Computed values

1. AuClF2Rb in C2/m, no. 12: r²SCAN average distance from Rb to its 9 nearest neighbors 3.144 angstrom
2. TaSi2C3 in P3m1: PET-OMAD-S (machine-learned potential) atomic volume 12 Å3/atom
3. Ag2GaZn in I-4m2, no. 119: GGA-PBEsol atomic volume 16 Å3/atom
4. Al2Co2Si in P-3m1, no. 164: WC atomic volume 13 Å3/atom